Simulation summary

O1-LiTiS2, neutral interstitial Li, 36-atom cell, from the pure elements / PET-MAD-S 1.6 (machine-learned potential) / ΔEf -0.2 eV
triclinic InGa2Sb3 (P1), neutral In-site vacancy (site 2 of 2), 24-atom cell, from the pure elements / PET-OMat-S (machine-learned potential) / ΔEf 1.9 eV
rock-salt LaAs (Fm-3m), neutral La vacancy, 54-atom cell, As-rich / PBE (remark: doubtful: it includes the strain energy of another functional's geometry) / ΔEf 3.4 eV
WN (P63/mmc), neutral W vacancy (site 2 of 2), 32-atom cell, W-rich / r2SCAN / ΔEf -1.6 eV
hexagonal NbWS2Se2 (P-6m2), neutral S-on-Se antisite, 24-atom cell, from the pure elements / PBEsol (remark: doubtful: it includes the strain energy of another functional's geometry) / ΔEf -0.5 eV
rhombohedral CoNiSi4 (R-3m), neutral Co-site vacancy, 24-atom cell, from the pure elements / LDA (remark: doubtful: it includes the strain energy of another functional's geometry) / ΔEf 3.1 eV
2H-CuGaO2, neutral Ga-site vacancy, 32-atom cell, from the pure elements / PBEsol+D3(BJ) (remark: doubtful: it includes the strain energy of another functional's geometry) / ΔEf 7.7 eV
tetragonal SiGe5N8 (I-4), neutral Si-on-Ge antisite (site 2 of 2), 28-atom cell, from the pure elements / optB86b-vdW (remark: doubtful: it includes the strain energy of another functional's geometry) / ΔEf -2.5 eV
monoclinic Mg2ZnO3 (P21/m), neutral O-site vacancy (next to 5 Mg and 1 Zn), 24-atom cell, from the pure elements / LDA / ΔEf 6.7 eV
rock-salt SnSe (Fm-3m), neutral Se-on-Sn antisite, 32-atom cell, Se-rich / LDA (remark: doubtful) / ΔEf 0.8 eV
trigonal HfZrTiN3 (P3m1), neutral Ti-on-Hf antisite, 24-atom cell, from the pure elements / r2SCAN (remark: doubtful) / ΔEf 0.1 eV
tetragonal Zr2CO (P4/mmm), neutral interstitial O, 32-atom cell, from the pure elements / vdW-DF2 (remark: doubtful: it includes the strain energy of another functional's geometry) / ΔEf -1.2 eV
monoclinic SnGeSiN4 (Pm), neutral Ge-on-Si antisite (site 1 of 2), 28-atom cell, from the pure elements / r2SCAN / ΔEf 2.5 eV
rhombohedral Ge3Si3N8 (R-3m), neutral Ge-site vacancy (6-fold site), 28-atom cell, from the pure elements / PET-OMat-S (machine-learned potential) / ΔEf 6.9 eV
monoclinic Sn4GeSeTe4 (Cm), neutral interstitial Ge, 30-atom cell, from the pure elements / PBE (remark: doubtful: it includes the strain energy of another functional's geometry) / ΔEf 2.7 eV
orthorhombic RuIn2 (Fddd), neutral H in an interstitial position, 24-atom cell, In-rich / r2SCAN (remark: doubtful: it includes the strain energy of another functional's geometry) / ΔEf 0.7 eV